Compound; Symmetry; Case; Theory; Result
Al7BN8; Cm; Pb on Al's site, an ordered alloy, on the 4b site with 4 N neighbours at a mean 1.90 Å; DFT (r2SCAN); "net atomic charge of Pb from Bader analysis, defect charge state +1 1.60 e; net atomic charge of Pb from Bader analysis, defect charge state 0 1.20 e; net atomic charge of Pb from Bader analysis, defect charge state -1 0.94 e"
stibnite antimony trisulfide; #62; substitutional Pb on the Sb site, substitutional on Wyckoff letter c (multiplicity 4), sulfur coordination number 6, mean neighbour distance 2.84 Å; r2SCAN+rVV10; "net atomic charge of Pb from Bader analysis, defect charge state +1 1.11 e; net atomic charge of Pb from Bader analysis, defect charge state -1 1.06 e"
ordered Ga0.75Al0.25P; #215; substitutional Pb on the Ga site, atomically ordered alloy; DFT (r2SCAN); "net atomic charge of Pb from Bader analysis, defect charge state +1 0.75 e; net atomic charge of Pb from Bader analysis, defect charge state 0 0.69 e; net atomic charge of Pb from Bader analysis, defect charge state -1 0.65 e"